Relaxed structures from a DFT study of an O vacancy holding one H in amorphous In-La oxide (In:La = 5:1)

They can include metastable forms and reference structures, such as a clean host or a free molecule. Learned potentials proposed many of the starting structures, and made any amorphous part.

A periodic cell (In50La10O90), relaxed in r2SCAN:
150
Lattice="12.7259 0 0 0 12.7259 0 0 0 12.7259" pbc="T T T"
O 11.518 10.166 0.006
O 6.321 1.777 0.052
In 2.345 7.375 0.08
O 0.392 2.733 0.209
In 1.947 4.184 0.349
In 7.8 10.851 0.312
O 8.204 4.046 0.539
La 8.408 6.368 0.574
O 3.731 10.086 0.714
In 0.642 0.686 0.845
O 3.833 3.14 0.756
In 5.97 3.877 0.768
O 10.394 7.711 0.95
O 11.264 4.799 1.059
O 1.309 11.388 1.106
O 9.707 11.678 1.119
O 1.175 6.041 1.217
O 6.045 6.042 1.155
O 6.22 11.81 1.242
La 3.856 12.292 1.268
In 12.011 6.688 1.706
La 5.32 8.577 1.71
In 10.467 9.701 1.723
O 8.882 1.679 1.833
O 8.155 9.291 1.826
In 6.821 0.907 2.08
O 2.914 7.939 2.083
In 12.235 3.235 2.22
O 2.14 0.98 2.329
In 1.885 9.719 2.254
O 11.983 1.036 2.417
O 12.663 8.753 2.389
O 1.527 3.803 2.518
O 6.592 3.242 2.726
In 10.031 0.137 2.821
In 3.331 2.655 2.859
In 8.769 3.554 2.926
O 4.198 4.615 3.004
O 8.245 5.708 2.995
O 4.958 0.954 3.098
In 6.074 5.512 3.376
O 2.857 11.118 3.416
O 10.77 3.696 3.612
La 2.574 6.025 3.603
O 10.101 10.535 3.637
O 7.906 12.448 3.596
O 11.258 6.693 3.715
O 5.693 10.061 3.708
In 7.855 10.317 3.651
O 4.978 7.24 3.78
La 0.934 12.66 4.116
In 9.201 7.051 4.312
In 12.203 8.477 4.435
In 5.828 2.632 4.743
O 7.754 8.461 4.731
O 8.111 2.517 4.806
O 0.056 10.468 4.836
O 10.525 0.371 4.888
O 3.704 2.536 4.927
La 4.675 11.801 4.94
O 0.952 4.932 5.122
In 11.528 5.049 5.156
O 1.324 7.869 5.22
O 6.374 4.652 5.296
In 5.396 8.558 5.316
In 8.271 0.562 5.56
O 0.842 1.779 5.748
In 10.804 11.013 5.697
O 9.468 5.728 5.806
O 10.531 8.614 5.757
O 6.069 0.822 5.894
O 2.405 11.848 5.882
In 1.772 9.825 6.117
In 2.268 3.456 6.197
O 3.388 5.452 6.236
O 8.678 11.328 6.229
In 11.46 1.576 6.504
O 11.033 3.585 6.526
O 3.618 8.954 6.513
O 6.072 10.277 6.475
La 8.542 3.919 6.727
In 1.451 6.364 6.782
O 12.288 12.38 6.852
O 12.04 6.271 7
O 5.921 7.321 6.995
La 8.188 8.945 7.024
In 5.356 5.239 7.062
In 1.761 0.511 7.264
O 9.337 1.281 7.419
O 5.909 3.195 7.551
O 3.043 2.081 7.659
In 11.3 8.178 7.748
In 5.036 1.317 7.762
O 0.522 9.575 7.76
O 10.482 10.321 7.816
O 1.341 4.502 7.953
O 4.019 12.185 8.117
In 4.213 7.779 8.2
In 11.934 4.467 8.345
In 8.88 11.911 8.342
O 7.271 5.12 8.503
In 5.689 10.915 8.458
O 6.892 0.02 8.619
O 11.895 2.189 8.627
O 2.229 7.201 8.693
In 12.134 11.434 8.679
O 9.298 7.813 8.884
O 7.67 10.222 8.946
O 9.897 4.245 8.989
O 4.438 5.739 9.166
O 1.223 12.681 9.197
In 9.907 2.052 9.428
O 12.154 7.493 9.488
O 5.207 9.053 9.519
In 6.412 3.546 9.595
In 8.788 5.946 9.636
In 2.297 5.066 9.735
In 1.133 8.735 9.652
O 10.382 12.548 9.709
O 5.152 1.769 9.925
In 3.13 12.234 10.053
O 7.952 2.296 10.302
O 12.299 10.216 10.276
O 12.702 4.473 10.374
La 0.468 1.915 10.53
In 7.487 8.886 10.505
O 2.488 10.28 10.597
In 6.659 0.46 10.707
O 5.126 11.675 10.7
O 2.406 3.211 10.758
O 7.226 6.841 10.982
In 5.132 6.208 11.162
La 10.969 8.33 11.261
O 5.541 4.189 11.399
O 9.908 6.034 11.414
In 4.46 9.777 11.444
O 10.503 2.441 11.482
O 9.102 9.871 11.512
In 4.068 2.329 11.582
O 2.804 5.626 11.717
In 10.431 11.778 11.745
In 11.176 4.407 11.757
O 0.887 8.43 11.841
O 8.358 12.694 11.825
O 12.443 12.683 11.848
O 2.836 0.571 11.873
In 0.721 10.641 11.994
O 4.288 7.789 12.126
O 6.428 9.438 12.233
In 8.598 2.132 12.433

A periodic cell (HIn50La10O89, charge +1), relaxed in r2SCAN:
150
Lattice="12.7259 0 0 0 12.7259 0 0 0 12.7259" pbc="T T T"
O 6.142 1.804 0.081
In 2.404 7.43 0.062
O 11.506 10.166 0.058
O 0.302 2.788 0.19
In 1.888 4.212 0.241
In 7.755 10.957 0.276
O 8.111 4.045 0.557
La 8.401 6.334 0.623
O 3.689 10.076 0.688
In 0.651 0.726 0.816
O 3.791 3.329 0.862
In 5.93 3.978 0.866
O 10.335 7.748 0.995
O 11.19 4.831 1.069
O 1.133 6.066 1.09
O 1.295 11.407 1.138
O 9.666 11.746 1.107
La 3.847 12.336 1.18
O 5.986 6.13 1.285
O 6.193 11.807 1.329
La 5.432 8.677 1.533
In 11.967 6.712 1.662
In 10.324 9.753 1.686
O 8.086 9.353 1.76
O 8.799 1.709 1.869
In 6.727 0.955 2.137
O 3.082 7.881 2.09
In 12.137 3.229 2.201
In 1.997 9.693 2.201
O 2.124 1.05 2.305
O 11.955 1.045 2.398
O 0.146 8.597 2.405
O 1.426 3.859 2.498
In 9.993 0.181 2.833
O 6.47 3.188 2.776
In 3.276 2.743 2.896
In 8.653 3.574 3.003
O 8.182 5.699 3.02
O 4.837 0.916 3.085
O 4.043 4.85 3.375
La 2.154 6.039 3.394
O 2.864 11.135 3.376
O 10.701 3.694 3.627
In 5.907 5.889 3.587
O 5.663 9.944 3.606
In 7.815 10.333 3.632
O 10.078 10.54 3.619
O 7.843 12.454 3.629
O 11.28 6.67 3.711
La 0.959 12.629 4.046
In 9.208 7.015 4.292
In 12.177 8.504 4.391
O 7.835 8.488 4.683
In 5.783 2.704 4.819
O 0.045 10.467 4.826
La 4.682 11.763 4.818
O 10.466 0.37 4.905
O 8.057 2.53 4.861
O 3.651 2.571 4.946
In 5.393 8.371 5.145
O 0.937 4.896 5.194
In 11.476 5.027 5.171
O 1.269 7.817 5.226
O 6.336 4.702 5.362
H 3.826 5.197 5.376
In 8.212 0.558 5.588
O 0.802 1.716 5.744
In 10.78 11.01 5.706
O 9.438 5.716 5.818
O 10.55 8.619 5.765
O 6 0.83 5.905
O 2.429 11.809 5.859
In 1.765 9.797 6.093
In 2.157 3.355 6.23
O 3.509 5.354 6.292
O 6.062 10.213 6.313
O 8.655 11.335 6.266
O 3.62 8.884 6.375
In 11.428 1.542 6.518
O 11.027 3.559 6.546
La 8.559 3.888 6.776
In 1.353 6.376 6.793
O 12.252 12.353 6.87
O 11.971 6.242 7.037
La 8.161 8.914 6.985
O 5.967 7.372 7.052
In 5.536 5.281 7.24
In 1.735 0.419 7.255
O 9.292 1.284 7.454
O 5.928 3.174 7.606
O 2.972 2.03 7.688
In 4.986 1.319 7.785
In 11.287 8.202 7.761
O 0.534 9.589 7.762
O 10.463 10.307 7.837
O 1.363 4.525 7.948
In 4.187 7.844 8.136
In 5.668 10.892 8.246
O 3.998 12.177 8.209
In 11.915 4.447 8.366
In 8.841 11.899 8.367
O 11.874 2.186 8.648
O 7.281 5.101 8.592
O 2.212 7.217 8.629
In 12.099 11.431 8.706
O 6.808 12.704 8.656
O 7.612 10.204 8.894
O 9.884 4.239 9.028
O 9.264 7.84 8.955
O 4.434 5.791 9.129
O 1.184 12.686 9.207
O 5.072 9.206 9.43
In 9.884 2.034 9.468
O 12.156 7.517 9.493
In 6.395 3.509 9.667
In 2.292 5.099 9.736
In 8.803 5.954 9.692
In 1.133 8.765 9.657
O 10.34 12.546 9.725
O 5.071 1.802 9.958
In 3.077 12.316 10.12
O 7.914 2.263 10.338
O 12.265 10.223 10.308
O 12.707 4.48 10.378
La 0.488 1.923 10.529
In 7.563 8.907 10.485
O 2.432 10.339 10.607
In 6.558 0.454 10.729
O 2.416 3.286 10.867
O 7.224 6.883 11.021
In 5.127 6.236 11.118
O 4.915 11.898 11.117
La 10.974 8.342 11.277
In 4.42 9.847 11.369
O 10.444 2.44 11.518
O 5.536 4.235 11.453
O 9.922 6.036 11.459
O 9.121 9.929 11.513
In 4.094 2.369 11.704
O 2.835 5.712 11.67
O 8.287 0.004 11.825
In 11.177 4.382 11.77
O 0.903 8.449 11.844
In 10.43 11.799 11.758
O 12.418 12.697 11.846
O 2.646 0.724 11.924
In 0.699 10.654 12.028
O 4.331 7.856 12.055
O 6.415 9.557 12.126
In 8.531 2.135 12.462

A periodic cell (HIn50La10O89, charge +1), relaxed in HSE06:
150
Lattice="12.7259 0 0 0 12.7259 0 0 0 12.7259" pbc="T T T"
O 6.15 1.846 0.096
In 2.395 7.416 0.052
O 11.507 10.168 0.077
O 0.338 2.753 0.202
In 1.876 4.216 0.233
In 7.734 10.979 0.279
O 8.107 4.054 0.532
La 8.403 6.314 0.624
O 3.718 10.083 0.69
In 0.636 0.706 0.847
O 3.782 3.34 0.852
In 5.933 3.986 0.864
O 11.231 4.833 1.034
O 10.34 7.745 1.006
O 1.131 6.07 1.099
O 1.31 11.393 1.128
O 9.659 11.758 1.097
La 3.833 12.333 1.214
O 6.013 6.133 1.299
O 6.18 11.849 1.302
La 5.421 8.669 1.529
In 11.964 6.709 1.681
In 10.28 9.758 1.667
O 8.071 9.386 1.753
O 8.785 1.716 1.881
In 6.716 0.963 2.143
O 3.088 7.883 2.067
In 12.137 3.229 2.182
In 2.012 9.689 2.201
O 2.116 1.046 2.32
O 11.947 1.044 2.409
O 0.201 8.554 2.443
O 1.412 3.869 2.495
In 9.985 0.18 2.833
O 6.468 3.187 2.777
In 3.25 2.765 2.876
In 8.65 3.566 3.031
O 8.195 5.684 3.013
O 4.841 0.896 3.099
O 4.024 4.891 3.344
La 2.14 6.049 3.386
O 2.866 11.136 3.373
O 10.709 3.711 3.598
In 5.891 5.891 3.593
O 5.68 9.945 3.616
In 7.823 10.327 3.633
O 10.079 10.528 3.605
O 7.85 12.445 3.629
O 11.273 6.674 3.725
La 0.972 12.622 4.071
In 9.2 6.984 4.3
In 12.18 8.504 4.4
O 7.874 8.489 4.69
In 5.772 2.7 4.805
O 0.046 10.469 4.832
La 4.686 11.748 4.828
O 10.461 0.357 4.905
O 8.058 2.527 4.876
O 3.645 2.623 4.904
In 5.398 8.369 5.142
O 0.934 4.897 5.202
In 11.476 5.008 5.175
O 1.248 7.813 5.264
O 6.316 4.688 5.359
H 3.821 5.205 5.392
In 8.211 0.554 5.585
In 10.781 11.006 5.707
O 0.81 1.699 5.761
O 9.446 5.666 5.793
O 10.576 8.629 5.784
O 5.99 0.843 5.896
O 2.43 11.805 5.862
In 1.76 9.793 6.104
In 2.157 3.354 6.217
O 3.511 5.347 6.307
O 3.618 8.884 6.336
O 6.054 10.214 6.342
O 8.658 11.341 6.272
In 11.424 1.524 6.535
O 11.034 3.533 6.543
La 8.563 3.87 6.79
In 1.329 6.362 6.807
O 12.244 12.351 6.881
O 5.949 7.364 7.042
La 8.152 8.948 6.981
O 11.96 6.214 7.066
In 5.54 5.277 7.24
In 1.758 0.421 7.261
O 9.296 1.283 7.458
O 3 2.03 7.638
O 5.937 3.18 7.633
In 5.001 1.329 7.786
In 11.255 8.183 7.769
O 0.56 9.63 7.786
O 10.462 10.322 7.837
O 1.366 4.519 7.959
In 4.171 7.855 8.103
O 4.011 12.2 8.207
In 5.663 10.897 8.277
In 11.912 4.413 8.368
In 8.85 11.892 8.367
O 7.284 5.097 8.597
O 2.207 7.234 8.61
O 6.828 12.695 8.641
O 11.863 2.174 8.672
In 12.108 11.421 8.703
O 9.277 7.818 8.872
O 7.608 10.195 8.915
O 9.878 4.237 9.023
O 4.427 5.805 9.125
O 1.202 12.709 9.207
O 5.023 9.208 9.413
In 9.883 2.026 9.481
O 12.148 7.564 9.499
In 6.408 3.512 9.682
In 2.327 5.079 9.721
In 8.809 5.972 9.664
In 1.133 8.775 9.655
O 10.324 12.539 9.74
O 5.09 1.809 9.969
In 3.089 12.305 10.118
O 7.914 2.257 10.336
O 12.256 10.245 10.324
O 12.672 4.44 10.382
In 7.568 8.929 10.514
La 0.489 1.922 10.55
O 2.426 10.347 10.621
In 6.568 0.448 10.697
O 2.422 3.273 10.852
O 7.232 6.911 10.995
O 4.961 11.847 11.009
In 5.147 6.258 11.083
La 10.996 8.356 11.3
O 5.538 4.267 11.446
O 9.908 6.06 11.439
In 4.416 9.837 11.37
O 10.411 2.454 11.532
O 9.13 9.918 11.531
In 4.098 2.371 11.705
In 11.133 4.395 11.743
O 2.787 5.707 11.655
O 8.263 0.004 11.825
O 0.911 8.458 11.841
In 10.433 11.792 11.762
O 2.716 0.703 11.921
O 12.42 12.701 11.868
O 4.325 7.839 12.049
In 0.697 10.655 12.029
O 6.409 9.557 12.138
In 8.504 2.135 12.469

A periodic cell (HIn50La10O89, charge +1), relaxed in r2SCAN:
150
Lattice="12.7259 0 0 0 12.7259 0 0 0 12.7259" pbc="T T T"
In 2.312 7.323 0.078
O 0.487 2.609 0.244
In 7.844 10.825 0.234
O 6.397 1.928 0.263
In 1.821 4.208 0.473
La 8.421 6.492 0.503
O 8.329 4.091 0.571
O 6.043 6.145 0.629
In 0.796 0.556 0.847
In 6.069 4.002 0.849
O 3.78 10.033 0.812
O 3.834 3.325 0.897
O 10.463 7.697 0.93
O 11.475 4.758 0.957
La 4.048 12.252 0.993
O 1.403 11.258 1.095
O 9.731 11.698 1.054
O 6.31 11.893 1.115
O 1.267 6.053 1.449
In 12.052 6.671 1.701
La 5.394 8.521 1.665
O 8.222 9.277 1.69
In 10.491 9.7 1.695
O 8.934 1.701 1.839
In 6.91 0.879 2.077
In 12.212 3.098 2.139
O 3.049 7.814 2.088
In 1.99 9.611 2.276
O 12.051 0.946 2.382
O 12.697 8.734 2.399
O 2.26 0.654 2.459
O 1.523 3.689 2.572
In 10.056 0.1 2.794
In 3.243 2.418 2.755
In 8.831 3.604 2.814
O 6.592 3.788 2.887
O 8.597 5.829 2.864
O 5.046 1.136 3.103
O 5.159 6.471 3.264
O 5.673 10.238 3.312
In 7.79 10.299 3.544
O 10.826 3.668 3.553
La 2.657 5.878 3.623
O 10.041 10.567 3.558
O 7.921 12.458 3.567
O 11.461 6.608 3.766
O 2.595 10.583 3.949
H 4.917 7.146 3.975
In 6.896 5.722 4.101
In 9.491 7.213 4.253
La 0.764 12.613 4.269
O 3.759 3.452 4.443
O 7.768 8.375 4.418
In 12.386 8.458 4.462
O 8.086 2.571 4.734
In 5.8 2.69 4.651
La 4.678 11.756 4.729
O 10.58 0.354 4.862
O 12.646 10.483 4.937
In 11.735 4.913 5.045
O 1.068 5.002 5.067
O 1.492 7.878 5.27
In 8.227 0.597 5.53
O 6.235 4.537 5.61
In 4.674 8.499 5.565
O 10.552 8.567 5.615
In 10.653 10.948 5.623
O 0.817 1.939 5.71
O 8.539 6.025 5.679
O 6.002 0.872 5.828
O 2.465 12.058 5.909
In 2.309 3.551 6.129
In 1.837 9.984 6.078
O 5.869 10.245 6.181
O 8.583 11.339 6.155
O 10.898 3.679 6.437
O 3.377 5.536 6.365
In 11.394 1.627 6.49
La 8.429 3.915 6.778
La 7.852 8.486 6.805
O 12.405 12.52 6.844
O 11.971 6.255 6.871
In 1.427 6.424 6.852
O 5.74 7.346 7.19
O 3.478 9.239 7.198
In 1.746 0.671 7.288
O 9.273 1.345 7.348
O 3.242 2.096 7.28
In 5.262 5.206 7.336
O 5.977 3.107 7.715
In 11.224 8.205 7.659
O 0.508 9.596 7.691
O 10.524 10.358 7.716
In 5.121 1.242 7.795
O 1.27 4.504 7.901
In 5.552 10.777 8.165
In 11.875 4.476 8.307
In 8.826 11.692 8.276
O 4.036 12.221 8.301
O 11.826 2.233 8.575
O 7.198 5.107 8.585
In 4.126 7.745 8.563
O 9.3 7.706 8.561
O 7.572 9.996 8.627
In 12.172 11.442 8.583
O 6.83 12.553 8.661
O 2.126 7.11 8.831
O 9.848 4.242 8.98
O 1.246 0.068 9.218
O 4.397 5.728 9.337
In 9.85 1.977 9.385
O 12.098 7.533 9.397
In 8.777 5.987 9.572
In 1.089 8.784 9.593
O 5.212 9.21 9.589
O 10.317 12.514 9.623
In 6.418 3.479 9.708
In 2.165 5.052 9.779
O 5.106 1.702 10.047
O 12.283 10.255 10.226
In 3.094 12.335 10.169
O 7.937 2.215 10.326
O 12.658 4.479 10.35
In 7.367 8.972 10.403
O 2.407 3.093 10.477
La 0.386 1.918 10.561
O 2.438 10.342 10.637
In 6.597 0.359 10.713
O 7.281 6.936 10.855
La 10.956 8.345 11.191
In 5.274 6.199 11.309
O 9.054 9.913 11.328
O 4.904 11.87 11.254
O 10.494 2.425 11.45
O 9.891 6.085 11.363
O 5.499 4.118 11.458
In 4.393 9.802 11.467
In 3.987 2.498 11.624
In 11.078 4.423 11.679
In 10.442 11.799 11.681
O 2.621 5.498 11.8
O 0.84 8.369 11.816
O 8.328 12.692 11.802
O 4.101 7.787 11.866
O 12.455 12.64 11.871
O 2.709 0.73 12.023
In 0.69 10.579 11.999
O 6.388 9.422 12.224
In 8.586 2.129 12.428
O 11.471 10.136 12.67

A periodic cell (HIn50La10O89, charge +1), relaxed in HSE06:
150
Lattice="12.7259 0 0 0 12.7259 0 0 0 12.7259" pbc="T T T"
In 2.31 7.321 0.084
O 0.511 2.586 0.237
In 7.843 10.842 0.229
O 6.443 1.951 0.297
In 1.789 4.223 0.504
La 8.438 6.46 0.512
O 8.363 4.089 0.588
O 6.078 6.128 0.608
In 6.076 3.997 0.839
O 3.804 10.054 0.811
In 0.8 0.545 0.852
O 3.82 3.322 0.876
O 11.585 4.769 0.907
O 10.475 7.694 0.948
O 9.732 11.709 1.048
La 4.064 12.265 0.966
O 1.416 11.251 1.074
O 6.322 11.92 1.104
O 1.295 6.077 1.506
In 12.068 6.677 1.721
La 5.39 8.544 1.665
O 8.229 9.308 1.682
In 10.469 9.708 1.687
O 8.944 1.694 1.849
In 6.922 0.877 2.093
In 12.217 3.083 2.121
O 3.065 7.842 2.076
In 2.003 9.628 2.282
O 2.268 0.65 2.45
O 12.061 0.942 2.381
O -0.001 8.733 2.414
O 1.514 3.674 2.567
In 3.241 2.416 2.732
In 10.065 0.096 2.801
In 8.832 3.592 2.816
O 6.59 3.782 2.879
O 8.588 5.829 2.876
O 5.056 1.138 3.103
O 5.19 6.482 3.25
O 5.692 10.256 3.301
O 10.836 3.703 3.504
In 7.798 10.319 3.528
O 10.058 10.589 3.545
La 2.668 5.907 3.634
O 7.935 12.467 3.59
O 11.45 6.614 3.769
H 4.949 7.144 3.956
O 2.593 10.592 3.957
In 6.882 5.659 4.091
In 9.485 7.205 4.27
La 0.767 12.62 4.287
O 3.75 3.439 4.42
O 7.847 8.452 4.449
In 12.392 8.473 4.46
In 5.784 2.676 4.645
O 8.077 2.579 4.728
La 4.678 11.734 4.733
O 10.617 0.349 4.857
In 11.76 4.914 5.022
O 12.647 10.498 4.954
O 1.082 5.007 5.05
O 1.473 7.879 5.286
In 8.223 0.625 5.556
O 6.217 4.508 5.622
In 4.624 8.476 5.571
O 10.585 8.56 5.602
In 10.645 10.945 5.62
O 0.813 1.935 5.709
O 8.474 6.04 5.664
O 5.99 0.88 5.84
O 2.456 12.055 5.926
In 2.306 3.546 6.115
In 1.825 9.992 6.094
O 5.827 10.235 6.198
O 8.621 11.414 6.207
O 10.912 3.694 6.402
O 3.368 5.508 6.377
In 11.38 1.635 6.49
La 8.427 3.917 6.782
La 7.777 8.387 6.801
O 11.985 6.249 6.875
In 1.426 6.413 6.851
O 12.401 12.544 6.874
O 5.693 7.313 7.201
O 3.443 9.198 7.193
In 1.726 0.677 7.287
O 9.267 1.483 7.312
O 3.227 2.084 7.255
In 5.245 5.186 7.352
In 11.197 8.182 7.646
O 5.946 3.11 7.749
O 0.53 9.631 7.718
O 10.545 10.336 7.71
In 5.094 1.252 7.794
O 1.261 4.503 7.891
In 5.576 10.775 8.176
In 11.869 4.455 8.281
In 8.834 11.593 8.317
O 4.077 12.222 8.326
O 9.287 7.634 8.466
O 11.812 2.23 8.578
O 7.198 5.087 8.606
In 4.101 7.744 8.573
O 7.57 9.921 8.622
In 12.18 11.424 8.575
O 6.871 12.502 8.689
O 2.1 7.108 8.836
O 9.845 4.249 8.951
O 1.266 0.085 9.222
In 9.839 1.976 9.372
O 4.385 5.754 9.355
O 12.06 7.583 9.404
In 8.786 5.981 9.566
In 1.068 8.784 9.595
O 5.19 9.21 9.591
O 10.288 12.503 9.612
In 6.428 3.462 9.724
In 2.127 5.054 9.778
O 5.121 1.698 10.067
O 12.274 10.272 10.24
In 3.098 12.32 10.17
O 7.943 2.21 10.335
O 12.636 4.466 10.318
O 2.395 3.094 10.435
In 7.349 8.974 10.428
La 0.384 1.918 10.557
O 2.434 10.339 10.646
In 6.6 0.347 10.706
O 7.299 6.946 10.85
La 10.962 8.359 11.218
In 5.307 6.208 11.299
O 9.05 9.91 11.319
O 4.908 11.854 11.251
O 10.48 2.445 11.439
O 9.893 6.087 11.358
O 5.488 4.123 11.45
In 4.381 9.79 11.472
In 3.954 2.522 11.596
In 11.083 4.431 11.66
In 10.445 11.804 11.68
O 2.516 5.497 11.802
O 0.845 8.374 11.821
O 8.324 12.691 11.798
O 4.108 7.766 11.884
O 12.45 12.646 11.878
O 2.737 0.732 12.005
In 0.684 10.579 11.997
O 6.381 9.436 12.229
In 8.592 2.124 12.435
O 11.466 10.142 12.678

A periodic cell (HIn50La10O89, charge +1), relaxed in r2SCAN:
150
Lattice="12.7259 0 0 0 12.7259 0 0 0 12.7259" pbc="T T T"
O 6.287 1.705 0.108
In 2.396 7.419 0.12
O 11.464 10.096 0.059
O 0.284 2.794 0.207
In 7.746 10.921 0.242
In 1.894 4.203 0.278
O 8.199 3.977 0.529
La 8.468 6.303 0.598
In 6.012 3.833 0.705
O 3.702 10.059 0.723
In 0.671 0.701 0.781
O 3.845 3.252 0.768
O 10.359 7.714 0.96
O 11.193 4.821 1.099
O 1.169 6.034 1.144
O 9.632 11.719 1.08
La 3.874 12.359 1.109
O 1.294 11.364 1.239
O 6.07 6.086 1.283
O 6.204 11.691 1.404
La 5.449 8.596 1.468
In 10.25 9.706 1.643
In 12.009 6.712 1.655
O 8.055 9.269 1.775
O 8.83 1.621 1.899
In 6.824 0.84 2.125
O 3.215 7.79 2.09
O 2.178 1.117 2.186
In 12.202 3.223 2.219
O 12.004 1.018 2.4
O 0.29 8.533 2.367
In 2.204 9.696 2.399
O 1.498 3.848 2.504
O 6.547 3.335 2.723
In 10.08 0.1 2.808
In 3.357 2.752 2.822
In 8.766 3.52 2.967
O 8.282 5.694 3.024
O 4.988 1.068 3.082
O 4.117 4.855 3.115
O 3.11 11.467 3.199
In 6.125 5.38 3.318
La 2.269 5.971 3.488
O 10.756 3.647 3.633
In 7.775 10.222 3.645
O 10.03 10.553 3.581
O 11.311 6.679 3.687
O 5.569 9.663 3.676
O 7.698 12.32 3.728
La 1.099 12.675 3.96
H 2.295 9.208 4.223
In 9.253 7.069 4.325
In 12.187 8.605 4.253
La 4.773 11.846 4.734
O 8.022 2.506 4.8
In 5.793 2.62 4.798
O 7.733 8.425 4.808
O 12.72 10.581 4.767
O 10.4 0.412 4.877
O 3.671 2.584 4.876
O 0.893 4.891 5.136
In 11.471 5.044 5.176
O 6.304 4.704 5.285
In 5.487 8.625 5.486
In 8.235 0.546 5.576
O 10.502 8.566 5.583
O 0.817 1.734 5.707
In 10.825 11.088 5.676
O 9.43 5.718 5.806
O 0.74 7.961 5.817
O 2.504 11.851 5.784
O 6.022 0.811 5.934
In 1.836 9.83 6.046
In 2.223 3.396 6.197
O 3.321 5.437 6.241
O 6.135 10.407 6.349
O 8.779 11.375 6.388
In 11.445 1.583 6.47
O 10.937 3.547 6.511
O 3.634 8.848 6.524
La 8.489 3.932 6.745
In 1.413 6.232 6.85
O 12.2 12.401 6.882
O 5.876 7.276 7.009
In 5.271 5.208 7.08
O 11.964 6.114 7.07
La 8.493 8.963 7.109
In 1.714 0.408 7.208
In 11.803 8.253 7.389
O 9.19 1.334 7.458
O 5.835 3.166 7.511
O 2.99 1.992 7.613
O 10.667 10.084 7.704
In 4.961 1.267 7.781
O 0.782 9.851 7.864
O 1.306 4.4 7.994
In 4.149 7.738 8.241
O 3.965 12.124 8.247
In 5.659 10.877 8.307
In 11.843 4.425 8.364
In 8.716 12.057 8.419
O 7.182 5.106 8.525
O 11.804 2.199 8.632
O 6.708 0.023 8.708
In 12.11 11.408 8.697
O 2.158 7.18 8.756
O 7.642 10.269 8.909
O 9.788 4.238 8.994
O 4.382 5.72 9.144
O 1.152 0.012 9.176
O 8.993 7.865 9.201
O 12.138 7.667 9.335
In 9.823 2.079 9.431
O 5.127 9.148 9.459
In 6.344 3.509 9.573
In 8.665 5.895 9.733
In 1.152 8.819 9.702
O 10.329 12.513 9.674
In 2.163 5.127 9.778
O 5.027 1.812 9.939
In 3.002 12.286 10.114
O 7.866 2.273 10.333
O 12.639 4.534 10.376
O 12.239 10.277 10.374
La 0.382 1.9 10.522
In 7.504 8.849 10.464
O 2.417 10.338 10.69
In 6.5 0.489 10.791
O 2.274 3.299 10.857
In 5.06 6.177 11.127
O 7.137 6.79 11.128
La 10.921 8.317 11.134
O 4.861 11.916 11.17
O 5.497 4.161 11.399
O 9.915 6 11.422
In 4.4 9.84 11.383
O 10.461 2.417 11.476
O 9.083 9.893 11.536
In 3.95 2.389 11.582
O 2.843 5.683 11.711
In 10.441 11.711 11.7
In 11.17 4.368 11.811
O 0.888 8.387 11.842
O 8.289 12.683 11.768
O 2.569 0.722 11.883
O 12.39 12.662 11.87
O 4.304 7.842 12.035
O 6.392 9.549 12.106
In 0.674 10.561 12.159
In 8.586 2.054 12.443
